Q: What does hybrid DFT (HSE06) give for a neutral Bi-on-Mn antisite in Mn2BiTe [P-6m2] (32-atom cell)?
A: The total magnetic moment per cell is 59.37 μB and the largest on-site spin moment is 4.362 μB.

Q: What does DFT (r2SCAN) give for Ga substituting for Zn (4-fold site) in Zn2TiO4 [P4322] (1 in 8)?
A: The total magnetic moment per cell is 1 μB and the largest on-site spin moment is 0.341 μB.

Q: What does MS-PBEl give for a Bi substitutional on Cd (BiCd) in CdAs₂ [I4₁22, #98] (1 in 8) (remark: doubtful: the moment doesn't fit the electron count, so bands are partly filled on this k-mesh)?
A: The total magnetic moment per cell is 0.581 μB and the largest on-site spin moment is 0.114 μB.

Task: estimate the B1WC result for a neutral Mo vacancy (site 2 of 2) in TiMo2Se2Te4 [P3m1] (36-atom cell) (remark: doubtful).
Answer: total magnetic moment per cell 0.000 μB

Task: estimate the DFT (r2SCAN) result for a neutral Sr-on-Nb antisite in Sr2CoNbO6 [Fm-3m] (40-atom cell).
Answer: total magnetic moment per cell 9.001 μB and largest on-site spin moment 2.244 μB

Q: What does r2SCAN+rVV10 give for Cd substituting for Si in Mg2SiO4 [Fd-3m] (12.5% Cd)?
A: The total magnetic moment per cell is 2 μB and the largest on-site spin moment is 0.292 μB.

Q: What does hybrid DFT (HSE06) give for an O substitutional on N (ON) in a sheet of ZrNCl (1 in 8) (remark: doubtful)?
A: The total magnetic moment per cell is 0.000 μB and the largest on-site spin moment is 0.000 μB.

Q: What does r2SCAN+D3(BJ)-ATM give for a neutral missing As atom (VAs) in Al₂BP₂As [P3m1, #156] (54-atom cell)?
A: The total magnetic moment per cell is 1 μB and the largest on-site spin moment is 0.174 μB.